First-principles data

- Ta in place of Ga at the 180° domain wall on (21-30) in wurtzite GaN, an IDB* with a kink every 2½ cells, whose step moves those kinks, charge +2, one defect per 87 Å² of wall: HSE06 on r2SCAN+rVV10 geometries (remark: not checked against measurements) clean-wall barrier for an equal wall area 1.137 eV
- Be dopant on the Al sublattice at the (101̄0)-plane 180° domain wall in wurtzite AlN, IDB* zigzag inversion boundary, net charge -1 on the defect, defect density on the wall 1 per 185 Å², wall moving as a whole flat front: LDA on r2SCAN+rVV10 geometries (remark: not checked against measurements) clean-wall barrier for an equal wall area 5.791 eV
- Al_Hf + V_O complex at the (010)-plane 180° domain wall in Pca2₁ orthorhombic HfO₂, with the tetragonal pattern reversed and the polar layers in register, which is locally Pbca, charge +1, defect at (0, 0, 0) and (0.25, -0.25, 0.25) of the non-polar parent's cell, 3-fold O site, one defect per 53 Å² of wall, wall moving with oxygen staying in its cation tetrahedron: PBEsol on r2SCAN+rVV10 geometries (remark: not checked against measurements) clean-wall barrier for an equal wall area 1.937 eV
- Si dopant on the Al sublattice at the (213̄0)-plane 180° domain wall in wurtzite AlN, an IDB* broken by a kink at every 2.5 cells, which steps forward by shifting these kinks along, carrying one defect of charge +1 on every 123 Å² of wall: LDA on r2SCAN+rVV10 geometries (remark: not checked against measurements) clean-wall barrier for an equal wall area 1.448 eV
- Gd in place of Hf at the 180° domain wall on (110) in polar orthorhombic (Pca21) Hf0.5Zr0.5O2, with the tetragonal pattern reversed and the polar layers in register, cations ordered in planes that alternate along c, charge -1, defect at (0.5, 0.5, 0) of the non-polar parent's cell, one defect per 74 Å² of wall, wall moving with oxygen crossing the cation plane: r2SCAN+rVV10 (remark: not checked against measurements; depends on the cell's width) clean-wall barrier for an equal wall area 0.245 eV
- a vacancy of Pb at the head-to-tail 90° domain wall on (101) in tetragonal PbTiO3, charge -2, defect at (0, 0, 0) of the non-polar parent's cell, one defect per 89 Å² of wall: r2SCAN+rVV10 (remark: not checked against measurements; a lower bound) clean-wall barrier for an equal wall area 0.043 eV
- tetragonal PbTiO₃ with Bi replacing Pb at the 180° domain wall on (100), under SrTiO₃ epitaxial constraint on a and b, charge state +1, defect at (0, 0, 0) in paraelectric-cell coordinates, wall area per defect 65 Å², wall advancing as a flat plane: r2SCAN+rVV10 (remark: not checked against measurements) clean-wall barrier for an equal wall area 0.317 eV
- Gd(Hf) substitutional point defect at the 180° domain wall with (100) wall plane in FE orthorhombic Pca2_1 HfO₂, same tetragonal distortion in both domains, no polar-layer offset, q = -1, defect at nonpolar parent coordinates (0.5, 0, 0.5), 51 Å² of DW per defect, DW motion without O leaving its cation tetrahedron: HSE06 on r2SCAN+rVV10 geometries (remark: not checked against measurements; depends on the cell's width) clean-wall barrier for an equal wall area 0.337 eV
- F substituting for O at the head-to-tail 90° (101) domain wall in tetragonal PbTiO₃, q = +1, defect site (0.5, 0, 0.5) in the nonpolar parent cell, 89 Å² of wall per defect: r2SCAN on r2SCAN+rVV10 geometries (remark: not checked against measurements; a lower bound) clean-wall barrier for an equal wall area 0.047 eV
- B substituting for Al paired with O substituting for N at the 180° domain wall on (101̄0) in wurtzite AlN, IDB* zigzag wall, q = +1, defect sites (0.333, 0.667, 0) and (0.333, 0.667, -0.5) in the paraelectric reference cell, 93 Å² of wall per defect, wall kept planar as it moves: LDA on r2SCAN+rVV10 geometries (remark: not checked against measurements) clean-wall barrier for an equal wall area 2.976 eV
- aluminum substituted for hafnium at the head-to-tail 90° domain wall on the (011) plane of Hf₀.₅Zr₀.₅O₂ (space group Pca2_1), a twin that exchanges b and c, by the operation (a,c,b), cations ordered in planes that alternate along a, charge -1, defect at (0, 0, 0) of the non-polar parent's cell, one defect per 75 Å² of wall, wall moving with oxygen staying in its cation tetrahedron: r2SCAN on r2SCAN+rVV10 geometries (remark: not checked against measurements) clean-wall barrier for an equal wall area 0.054 eV
- Y(Zr) substitutional point defect at the 180° domain wall with (010) wall plane in FE orthorhombic Pca2_1 ZrO₂, opposite tetragonal-mode signs in the two domains, no polar-layer offset (locally Pbca), q = -1, defect at nonpolar parent coordinates (0, 0, 0), 54 Å² of DW per defect, DW motion with O crossing the cation plane: r2SCAN on r2SCAN+rVV10 geometries (remark: not checked against measurements) clean-wall barrier for an equal wall area 0.688 eV
- Hi• bound to lattice nitrogen at the (101̄0) 180° domain boundary of wurtzite AlN, IDB* zigzag inversion boundary, net charge +1 on the defect, defect density on the wall 1 per 93 Å², wall moving as a whole flat front: PBEsol on r2SCAN+rVV10 geometries (remark: not checked against measurements) clean-wall barrier for an equal wall area 2.868 eV
- La_Hf + V_O complex at the (010)-plane 180° domain wall in Pca2₁ orthorhombic Hf₀.₅Zr₀.₅O₂, sign change of the tetragonal order parameter at a locally Pbca wall, polar sheets in register, layer-by-layer cation order along c, charge +1 defect at (x, y, z) = (0, 0, 0) and (-0.25, -0.25, -0.25) of the nonpolar parent cell, 3-fold O site, one such defect every 53 Å² of wall, O crosses the metal plane during wall migration: LDA on r2SCAN+rVV10 geometries (remark: not checked against measurements) clean-wall barrier for an equal wall area 0.766 eV
- a vacancy of O at the 180° domain wall on (100) in polar orthorhombic (Pca21) HfO2, with the tetragonal pattern reversed and the polar layers in register, charge +1, defect at (0.25, 0.75, 0.25) of the non-polar parent's cell, 3-fold O site, one defect per 51 Å² of wall, wall moving with oxygen crossing the cation plane: r2SCAN+rVV10 (remark: not checked against measurements) clean-wall barrier for an equal wall area 0.097 eV
- Sr_Hf + V_O complex at the (010)-plane 180° domain wall in Pca2₁ orthorhombic HfO₂, wall without tetragonal-mode reversal or polar-layer shift, moving with O kept inside its metal tetrahedron, one q = 0 complex per 53 Å² of wall, located at (0, 0, 0) and (0.25, -0.25, 0.25) in the non-polar parent cell, 3-fold O site: r2SCAN+rVV10 (remark: not checked against measurements) clean-wall barrier for an equal wall area 0.264 eV
- Sn dopant on the Al sublattice at the (112̄0)-plane 180° domain wall in wurtzite AlN, armchair inversion domain boundary, defect charge state +1, one defect per 107 Å² of wall area, wall kept planar as it moves: HSE06 on r2SCAN+rVV10 geometries (remark: not checked against measurements) clean-wall barrier for an equal wall area 2.017 eV
- La_Hf + V_O complex at the (010)-plane 180° domain wall in Pca2₁ orthorhombic HfO₂, wall without tetragonal-mode reversal or polar-layer shift, moving with O kept inside its metal tetrahedron, one q = +1 complex per 53 Å² of wall, located at (0, 0, 0) and (-0.25, -0.25, 0.25) in the non-polar parent cell, 3-fold O site: r2SCAN on r2SCAN+rVV10 geometries (remark: not checked against measurements) clean-wall barrier for an equal wall area 0.282 eV
- Be dopant on the Ga sublattice at the (101̄0)-plane 180° domain wall in wurtzite GaN, IDB* zigzag inversion boundary, net charge -1 on the defect, defect density on the wall 1 per 99 Å², wall moving as a whole flat front: r2SCAN+rVV10 (remark: not checked against measurements) clean-wall barrier for an equal wall area 3.439 eV
- Ta replacing a host Li atom at the 180° domain wall lying in the (112̄0) plane of ferroelectric LiTaO₃ (R3c), Y wall, defect charge +4, fractional position (0.25, 0.25, 0.25) in the non-polar parent's rhombohedral cell, areal density one defect per 81 Å²: r2SCAN+rVV10 (remark: not checked against measurements) clean-wall barrier for an equal wall area 0.130 eV
- Nd in place of Li at the 180° domain wall on (11-20) in R3c LiNbO3, the Y wall, charge +2, defect at (0.25, 0.25, 0.25) of the non-polar parent's rhombohedral cell, one defect per 82 Å² of wall: PBEsol on r2SCAN+rVV10 geometries (remark: not checked against measurements) clean-wall barrier for an equal wall area 0.172 eV
- N in place of O at the 180° domain wall on (11-20) in R3c LiNbO3, the Y wall, charge -1, defect at (0.875, 0.25, 0.625) of the non-polar parent's rhombohedral cell, one defect per 82 Å² of wall: r2SCAN on r2SCAN+rVV10 geometries (remark: not checked against measurements) clean-wall barrier for an equal wall area 0.214 eV
- a vacancy of O at the 180° domain wall on (100) in tetragonal BaTiO3, with a and b clamped to SrTiO3, charge +2, defect at (0, 0.5, 0.5) of the non-polar parent's cell, one defect per 65 Å² of wall, wall moving held flat: HSE06 on r2SCAN+rVV10 geometries (remark: not checked against measurements; may not be converged with the cell's length) clean-wall barrier for an equal wall area 0.413 eV
- interstitial proton attached to O at the 180° domain wall lying in the (100) plane of the polar o-phase (Pca2₁) of Hf₀.₅Zr₀.₅O₂, with the tetragonal pattern reversed and the polar layers in register, cations ordered in planes that alternate along c, charge +1, defect at (0.25, 0.25, 0.25) of the non-polar parent's cell, 4-fold O site, one defect per 51 Å² of wall, wall moving with oxygen crossing the cation plane: LDA on r2SCAN+rVV10 geometries (remark: not checked against measurements) clean-wall barrier for an equal wall area 0.138 eV
- Al_Zr + V_O complex at the (100)-plane 180° domain wall in Pca2₁ orthorhombic ZrO₂, wall without tetragonal-mode reversal or polar-layer shift, moving with O kept inside its metal tetrahedron, one q = +1 complex per 51 Å² of wall, located at (0, 0, 0) and (0.25, -0.25, 0.25) in the non-polar parent cell, 3-fold O site: LDA on r2SCAN+rVV10 geometries (remark: not checked against measurements; depends on the cell's width) clean-wall barrier for an equal wall area 0.186 eV
- In(Hf) substitutional point defect at the 180° domain wall with (010) wall plane in FE orthorhombic Pca2_1 Hf₀.₅Zr₀.₅O₂, for a defect in the -1 charge state at (0, 0, 0) of the nonpolar parent cell, one per 53 Å² of wall, cation layers alternating along c, tetragonal distortion inverted, polar layers in registry, Pbca-like wall advancing as O moves through the cation plane: r2SCAN on r2SCAN+rVV10 geometries (remark: not checked against measurements) clean-wall barrier for an equal wall area 0.774 eV
- V_Al at a (213̄0) 180° domain wall in wurtzite AlN, an IDB* broken by a kink at every 2.5 cells, which steps forward by shifting these kinks along, carrying one defect of charge -3 on every 82 Å² of wall: PBEsol on r2SCAN+rVV10 geometries (remark: not checked against measurements) clean-wall barrier for an equal wall area 0.940 eV
- F(O) substitutional point defect at the 180° domain wall with (010) wall plane in FE orthorhombic Pca2_1 HfO₂, sign-flipped tetragonal distortion, zero polar-layer shift, Pbca-like at the wall, q = +1, defect at x = 0.25, y = 0.25, z = 0.25 of the nonpolar parent cell, 4-fold O site, areal density 1/(53 Å²) on the wall, wall migration with oxygen passing through the plane of cations: r2SCAN+rVV10 (remark: not checked against measurements) clean-wall barrier for an equal wall area 0.826 eV
- Cr dopant on the Al sublattice at the (112̄0)-plane 180° domain wall in wurtzite AlN, armchair inversion domain boundary, defect charge state 0, one defect per 107 Å² of wall area, wall kept planar as it moves: LDA on r2SCAN+rVV10 geometries (remark: not checked against measurements) clean-wall barrier for an equal wall area 1.946 eV
- a proton bound to O at the 180° domain wall on (010) in polar orthorhombic (Pca21) HfO2, with the tetragonal pattern reversed and the polar layers in register, which is locally Pbca, charge +1, defect at (0.25, 0.25, 0.25) of the non-polar parent's cell, 4-fold O site, one defect per 53 Å² of wall, wall moving with oxygen staying in its cation tetrahedron: r2SCAN on r2SCAN+rVV10 geometries (remark: not checked against measurements) clean-wall barrier for an equal wall area 2.063 eV
- O vacancy at the 180° domain wall on (100) in polar orthorhombic (Pca2₁) Hf₀.₅Zr₀.₅O₂, same sign of tetragonal distortion in both domains, no polar-layer offset, cations layered along [001], defect of charge 0 at fractional coordinates (0.25, 0.25, 0.25) of the paraelectric parent, 4-coordinated oxygen site, wall area 51 Å² per defect, oxygen stays within its cation tetrahedron as the wall moves: HSE06 on r2SCAN+rVV10 geometries (remark: not checked against measurements; depends on the cell's width) clean-wall barrier for an equal wall area 0.297 eV
- Hf in place of Al at the 180° domain wall on (10-10) in wurtzite AlN, the zigzag inversion boundary IDB*, charge +1, one defect per 93 Å² of wall, wall moving held flat: r2SCAN on r2SCAN+rVV10 geometries (remark: not checked against measurements) clean-wall barrier for an equal wall area 3.110 eV